DFT results

## 3R-molybdenum disulphide, point defect Au_Mo
r2SCAN+rVV10 with HSE06 band edges results
remark: a charge may not be stable
lowest thermodynamically stable charge state: -2 e